According to r2SCAN+rVV10, N substituting for P in a sheet of CrPO5 (1 in 4) has an E_vac − E_VBM of 7.5 eV.

At the r2SCAN+D3(BJ)-ATM level, a (010)-oriented surface of Ag2GeS3 (Cc, monoclinic) (12.1 Å film) shows an E_vac − E_VBM of 6.0 eV.

According to HSE06, a (010)-oriented surface of Rb3LaCl6 (C2/m, monoclinic) (12.0 Å film) has an E_vac − E_VBM of 7.9 eV.

At the HSE06 level, a (100)-oriented surface of MgHg2Te3 (Imm2, orthorhombic) (9.2 Å film) shows an E_vac − E_VBM of 5.7 eV.

According to HSE06, the (100) surface of BaZnOS (Pca21) (6.2 Å film) has an E_vac − E_VBM of 4.8 eV.

At the PBEsol level, a (100)-oriented surface of BaAl2Te4 (P4/nbm, tetragonal) (8.4 Å film) shows an E_vac − E_VBM of 5.5 eV.

At the MS-B86bl level, a (110)-oriented surface of BaSrSi (F-43m, cubic) (13.6 Å film) shows an E_vac − E_VBM of 2.4 eV.

According to rVV10, a two-dimensional (2D) nanosheet of BiSb5Se6Te3 (Cm, monoclinic) (2 layers) has an E_vac − E_VBM of 5.5 eV.

According to r²SCAN, a (001)-oriented surface of Cs3H2F (Immm, orthorhombic) (6.5 Å film) has an E_vac − E_VBM of 3.0 eV.

According to HSE06, a (010)-oriented surface of Pb4SSeTe2 (Cm, monoclinic) (11.0 Å film) has an E_vac − E_VBM of 4.9 eV.

According to PBEsol, a (010) film of CaO3 (about 9 Å thick) has an E_vac − E_VBM of 4.9 eV.

According to r²SCAN, a (11-20)-oriented surface of CuGePS (R3m, rhombohedral) (3.7 Å film) has an E_vac − E_VBM of 5.5 eV.